Calculated properties

gas-phase abstraction Ru(chd)(CO)3 + OH → Ru(cyclo[CH2CHCHCHCHCH])(CO)3 + H2O, chd: 1,3-cyclohexadiene; transition-state theory with Eckart tunneling on r²SCAN-D4//ωB97X-D3(BJ) (remark: not checked against measurements; overstated, as the saddle lies below the reactants); log₁₀ of the second-order rate constant (cm³ molecule⁻¹ s⁻¹) in the infinite-pressure limit at 100 °C: -9.3; log₁₀ of the second-order rate constant (cm³ molecule⁻¹ s⁻¹) in the infinite-pressure limit at 200 °C: -9.6; log₁₀ of the second-order rate constant (cm³ molecule⁻¹ s⁻¹) in the infinite-pressure limit at 300 °C: -10.0; log₁₀ of the second-order rate constant (cm³ molecule⁻¹ s⁻¹) in the infinite-pressure limit at 400 °C: -10.3